Calculated properties

GeSe2 (germanium diselenide) (I-42d, no. 122), (110) facet, 15.0 Å film
functional: LAK
ionization energy: 6.5 eV

InGaAlP3(110) surface (C222_1, no. 20), 15.9 Å film
functional: GGA-PBE
electron affinity: 4.5 eV

zinc-blende AlAs (F-43m), (110) surface, 12.2 Å film
functional: r2SCAN meta-GGA
remark: doubtful: it includes the strain energy of another functional's geometry
surface energy: 0.9 J/m2

SrBiO2Cl(100) surface (Cmcm, no. 63), 8.5 Å film
functional: GGA-PBEsol
surface energy: 1.0 J/m2

PbBr2 (P63mc), sheet, 4 layers
functional: GGA-PBEsol
remark: doubtful
electron affinity: 4.1 eV

Al2B3N5 (Cm, no. 8)
functional: rev-vdW-DF2
lattice constant a: 5.712 Å
lattice constant b: 2.669 Å
lattice constant c: 11.58 Å
β of the conventional cell: 91.48 °

Ni4GeSi3 (Pm, no. 6)
functional: DFT-LDA
volume: 12 Å³/atom

MoSi2-type Hf2Cu (I4/mmm, no. 139), point defect Ti_Hf, 1 in 18
functional: GGA-PBE
lattice constant a: 3.174 Å
lattice constant c: 11.17 Å
mean distance from the doped site to its 12 nearest neighbours: 2.992 Å
change in volume per atom: -0.955 %

HfSSe (P3m1, no. 156), two-dimensional (2D) nanosheet, 1 layer
functional: DFT-LDA
remark: doubtful
electron affinity: 5.2 eV

Sn3PtSe8 (P-3m1), neutral Se vacancy (site 3 of 4), 36-atom cell, from the pure elements
functional: DFT-LDA
remark: doubtful: it includes the strain energy of another functional's geometry
defect formation energy: 2.2 eV

SrZn2Sb2(10-11) surface (P-3m1, no. 164), 10.4 Å film
functional: r²SCAN+D4
electron affinity: 3.8 eV

IrCuAl4 (R-3m)
functional: GGA-PBEsol
density of states within about 0.4 eV of the Fermi level: 0.360 states/eV per atom

YNbV5Sn6 (Cmm2, no. 35)
functional: SCAN
remark: doubtful: it includes the strain energy of another functional's geometry
energy of formation: -0.3 eV/atom

Ru2N (R-3m), (11-20) surface, 4.1 Å film
functional: GGA-PBE
mean distance to the nearest neighbour: 1.863 Å
distance between the film's outermost nuclei: 4.149 Å
shortest distance between two atoms: 1.828 Å

FeB-type YNi(001) surface, 5.4 Å film
functional: GGA-PBE
density of states within about 0.2 eV of the Fermi level: 0.584 states/eV per atom

RuNi2Si6 (Immm), (001) surface, 11.6 Å film
functional: PET-MAD-S 1.6 (machine-learned potential)
surface energy: 1.7 J/m2

Ga3AlO6 (R3), neutral O vacancy (site 1 of 2), 40-atom cell
functional: r2SCAN meta-GGA
mean outward shift of the defect site's first shell of neighbours: -0.067 Å
largest shift of a host atom: 0.468 Å

PtAuSn8 (C222), (100) surface, 9.7 Å film
functional: WC
remark: doubtful: the cells may differ in a second way, such as a distortion that only some of them made, so their differences needn't come from the stated change
work function: 4.3 eV

ω-hafnium(0001) surface, 16.2 Å film
functional: DFT-LDA
calculated band gap: 0.0 eV
measured: bulk Hf (phase not stated): band gap = 0 eV (a metal, no gap)

YOI (yttrium oxyiodide) (P4/nmm, no. 129), two-dimensional (2D) nanosheet, 1 layer
functional: PBE+D3(BJ)
mean distance to the nearest neighbour: 2.615 Å
height between the outermost atoms: 6.010 Å
lattice constant a: 3.913 Å

KCdSb (P4/nmm, no. 129), point defect v_Cd^0, 24-atom cell, from the pure elements
functional: r2SCAN meta-GGA
defect formation energy: 1.4 eV

In2GaAsP2 (Cc), (010) surface, 6.2 Å film
functional: r2SCAN meta-GGA
surface energy: 0.7 J/m2

chloromagnesite (magnesium chloride), point defect v_Cl^0, 36-atom cell
functional: PBE0@PBE
calculated widest gap near the Fermi level: 3.865 eV
calculated gap between filled and empty levels: 2.428 eV
net spin moment of the cell: 1 μB
largest spin moment on one atom: 0.034 μB
measured: undoped MgCl2 (R-3m): band gap = 9.2 eV

In4AlGa3S2Se6 (P3m1, no. 156)
functional: PBE+D3(BJ)
remark: doubtful: the cell and its end members may not have kept one structure
energy of mixing from In2Ga2SSe3 and In2Al2SSe3 in the P3m1 structure: -4.388 meV/atom

TiO2 (titanium dioxide), (100)-oriented slab, about 9 Å thick
functional: HSEsol
ionization energy: 8.8 eV

Ca3MnO4(010) surface (C2/m, no. 12), 8.3 Å film
functional: MACE-MPA-0+D3(BJ) (machine-learned potential)
surface energy: 1.8 J/m2

InAlSbBi(11-20) surface (R3m, no. 160), 9.2 Å film
functional: SCAN
ionization energy: 4.7 eV

ZrPtS2Se2, two-dimensional (2D) nanosheet
functional: HSEsol
remark: doubtful
ionization energy: 6.2 eV

gamma-titanium aluminide(110) surface, 6.0 Å film
functional: DFT-LDA
density of states within about 0.2 eV of the Fermi level: 1.312 states/eV per atom

wurtzite InSb (P63mc), (11-20) surface, 4.7 Å film
functional: PBE+D3
electron affinity: 3.6 eV
measured: InSb (F-43m): electron affinity = 4.59 eV (300 K)

CaMg2, (10-10) film, about 11 Å thick, with Sr for the outermost Ca
functional: GGA-PBEsol
remark: doubtful
density of states within about 0.2 eV of the Fermi level: 0.841 states/eV per atom

Mo4STe7 (P3m1, no. 156), point defect Sn_Mo (site 2 of 4), 1 in 12
functional: rev-vdW-DF2
lattice constant a: 3.554 Å
lattice constant c: 27.40 Å
mean distance from the doped site to its 6 nearest neighbours: 2.868 Å
change in volume per atom: 2.877 %